Calculated properties

AM05 run on Pt2AuZn3 in P4/mmm finished: enthalpy of formation = -0.4 eV per atom